First-principles data

Formula	Case	Functional	Remark	Result
P42/nmc tetragonal ZrO₂, Ba on 6.25% of cation sites, compensating O vacancies on 3.12% of O sites	epitaxially strained to the (111) plane of the polar phase at 0% biaxial strain, in its own lowest-energy orientation, single Zr₃₀Ba₂O₆₂ SQS	PBEsol	not checked against measurements; the tetragonal cell is distorted, and is tetragonal only on average	theoretical band gap (counting any defect levels) 3.60 eV
anatase TiO₂:Sc,Ta (2 Sc and 2 Ta at Ti sites, 8-formula-unit cell)	lowest-energy config. found, stress = 0, SG P1̄	HSE06 on r2SCAN+rVV10 geometries	not checked against measurements	theoretical band gap 3.76 eV
cerium-doped ZrO₂ in the polar Pca2_1 phase, Ce on 25% of cation sites	zero stress, one Zr₂₄Ce₈O₆₄ special quasirandom structure (SQS)	HSE06	not checked against measurements; the polar phase is strongly distorted	theoretical band gap (counting any defect levels) 3.90 eV
polar o-ZrO₂ with 3.12% of the cations replaced by Sr and 1.56% of the O sites left vacant as compensation	(001) film, biaxial strain ε = +2%, one quasi-random cation arrangement in a Zr₃₁SrO₆₃ cell	LDA	not checked against measurements	theoretical band gap (counting any defect levels) 3.40 eV
P42/nmc tetragonal ZrO₂, La on 6.25% of cation sites, compensating O vacancies on 1.56% of O sites	epitaxially strained to the (001) plane of the polar phase at 0% biaxial strain, in its own lowest-energy orientation, single Zr₃₀La₂O₆₃ SQS	HSE06 on r2SCAN+rVV10 geometries	not checked against measurements	theoretical band gap (counting any defect levels) 5.51 eV
(Zn, Hf)-codoped w-GaN with Zn on 8.33% and Hf on 8.33% of cation sites	stress-free, single Ga₄₀Zn₄Hf₄N₄₈ special quasirandom structure, lowest-barrier path found without constraints for polarization reversal in 48 formula units	HSE06 on r2SCAN+rVV10 geometries	-	theoretical band gap (at the transition state) 2.73 eV
wurtzite GaN doped with 8.33% Y on the cation sites	(0001) thin film, -1% epitaxial strain, one Ga₄₄Y₄N₄₈ SQS supercell, lowest unconstrained path found for ferroelectric switching of 48 f.u.	HSE06 on r2SCAN+rVV10 geometries	-	theoretical band gap (at the transition state) 3.11 eV
perovskite SrTiO₃:Si (1 Si_Ti per 8 f.u.)	space group R3̄, zero stress	HSE06 on r2SCAN+rVV10 geometries	not checked against measurements	theoretical band gap 3.36 eV
ZrO₂:(Al,F) in the polar Pca2₁ phase, 3.12% cation-site Al and 1.56% anion-site F	stress-free, single Zr₃₁AlO₆₃F special quasirandom structure, collective polarization reversal through the Pbcm intermediate with oxygen crossing the cation planes	HSE06 on r2SCAN+rVV10 geometries	-	theoretical band gap (at the transition state) 5.52 eV
4L WSe₂ (AbA/BcB/CaC/AbA)	atomic planes listed from the bottom, A/B/C for anions and a/b/c for cations	HSE06 on r2SCAN+rVV10 geometries	not checked against measurements	theoretical band gap 1.68 eV
ZrO₂:(Y,F) in the polar Pca2₁ phase, 6.25% cation-site Y and 3.12% anion-site F	stress-free boundary conditions, one quasirandom Zr₃₀Y₂O₆₂F₂ simulation cell, whole-cell polarization switching that swaps polar and spacer layers	HSE06 on r2SCAN+rVV10 geometries	-	theoretical band gap (at the transition state) 5.70 eV
monoclinic (P21/c) ZrO2 with In on 6.25% of the cation sites and compensating vacancies on 1.56% of the O sites	stress-free, one quasi-random Zr30In2O63 cell	HSE06 on r2SCAN+rVV10 geometries	not checked against measurements	theoretical band gap (counting any defect levels) 4.89 eV